- orthorhombic ordered Hf₀.₇₅Zr₀.₂₅O₂ [Pmm2, No. 25], +1% strain applied along the [001] axis: HSE06@PBE calculated bandgap energy 6.38 eV
- cubic AgAu₂Ga [F4̄3m, No. 216]: DFT-PBE calculated bandgap energy 0.00 eV
- monoclinic Hf₅N₅O₂ [C2/m, No. 12], ε_biax = +0.8% in the (001) plane: DFT-PBE calculated bandgap energy 0.00 eV
- alpha-cristobalite aluminum phosphate: HSEsol calculated bandgap energy 7.26 eV [measured: AlPO4 (phase not stated): optical gap 8.1 eV]
- orthorhombic YSc₄N₅ [Immm, No. 71], ε_biax = -3% in the (100) plane: LAK calculated bandgap energy 0.44 eV
- trigonal HfSi₂C₃ [P3m1, No. 156]: DFT (LDA) calculated bandgap energy 0.46 eV
- calcite-type GaBO3 [R-3c]: DFT-PBEsol calculated bandgap energy 4.16 eV
- monoclinic Zr₃Si₃N₈ [C2, No. 5]: GLLB-SC calculated bandgap energy 3.33 eV